1. famatinite-type Cu3SbSe4, (102) face, top layer Se, then Cu3SbSe2: DFT (r2SCAN) E_surf 0.29 J/m^2
2. SrCaSi (Pnma), Si interstitial (Si_i): r²SCAN with HSE06 band edges number of unpaired electrons per defect of charge +2 0.00, number of unpaired electrons per defect of charge +1 1, number of unpaired electrons per defect of charge 0 0.00, number of unpaired electrons per defect of charge -1 1